Computed values

1. Ag2PbO2 (C2/c), ε_biax = -1.2% in the (010) plane: r2SCAN longest Ag–neighbour distance in the first coordination sphere 2.096 Å, strain component in the direction normal to (010) 1.839 %
2. SrPtAl2 (R3m): PET-OMat-S (machine-learned potential) (remark: without LO-TO splitting) highest-frequency Γ mode without LO–TO splitting 348 cm⁻¹
3. CdHgZn2Te4 (P-42m): HSE06 (remark: doubtful: it includes the strain energy of another functional's geometry) ΔHf -0.52 eV atom⁻¹
4. AgNi2AlO4 (I-42m), ε_biax = -1.2% in the (110) plane: HSE06 largest local spin magnetic moment μ_spin 1.742 Bohr magnetons, strain-induced change in total energy -125.6 meV atom⁻¹, ⟨σ∥⟩ (tension positive) 1.971 GPa